Simulation summary

We ran r2SCAN on HSE06 geometries on Li on Al's site next to a vacancy of N in wurtzite AlN [P63mc] (charge 0, spin 1/2, about Cs symmetry, nucleus: Al with 3 N at 1.84 to 1.85 Å, with the most spin, mean of 2 alike) (remark: the isotropic part lacks core polarization) and found that its isotropic component of the aluminum-27 hyperfine interaction is 104 MHz and its ²⁷Al anisotropic hyperfine constant b (A∥ = a + 2b) is 15.4 MHz.
When Ga on Al's site next to N on O's site in α-Al2O3 [R-3c] (charge 0, spin 1/2, about C1 symmetry, nucleus: Al with 5 O at 1.84 to 2.02 Å and 1 N at 2.01 Å, 2.01 Å from the atom with the most spin) is calculated with r2SCAN on HSE06 geometries (remark: the isotropic part lacks core polarization), the isotropic component of the aluminum-27 hyperfine interaction is 3.72 MHz and the ²⁷Al anisotropic hyperfine constant b (A∥ = a + 2b) is 3.66 MHz.